We ran r2SCAN molecular dynamics on the recoil ejection of O from the surface of Ru(0001), with a quarter layer of O in hcp hollows (2×2) (kick 50° from the outward normal at a random open azimuth to the O atom, which has 3 O-Ru bonds to the surface and is outermost, 1.01 nm² cell at 0 K, one trajectory after a recoil of 13.49 eV) and found that its magnetic moment within the O's atomic spheres (at 6.48 fs) is 0.00 μB, its magnetic moment within the O's atomic spheres (at 14.29 fs) is 0.69 μB, its magnetic moment within the O's atomic spheres (at 25.42 fs) is 1.14 μB, its magnetic moment within the O's atomic spheres (at 41.81 fs) is 1.38 μB and its magnetic moment within the O's atomic spheres (at 60.58 fs) is 1.49 μB.